Crystal	Space group	System	Theory	Electron work function [eV]
Mn₃TaHf₂ (112̄0) surface	P3̄m1, no. 164	no spin	DFT (PBEsol)	4.5